First-principles data

At the r²SCAN+rVV10 level, a neutral Ag vacancy in Ag3BiTe4 in P-1 shows a total magnetic moment difference (cell with one vacancy minus perfect cell) of 0.00 Bohr magnetons.
According to r²SCAN+rVV10, a neutral Ag vacancy in AgGaSeS in Cc has a total magnetic moment difference (cell with one vacancy minus perfect cell) of 0.00 Bohr magnetons.